Q: What does PBE give for Hf1 O6 Sn1 Zn2 (R3) (-1% uniaxial strain along [0001])?
A: The hole effective mass mh* harmonically averaged over directions is 3.534 m_e, the elastic strain energy is 0.731 meV per atom and the σ_uniaxial (tensile > 0) is -1.784 GPa.

Q: What does PBEsol give for Ge1 Hf1 N8 Si4 (I-4) (remark: doubtful)?
A: The hole effective mass mh* harmonically averaged over directions is 2.286 m_e.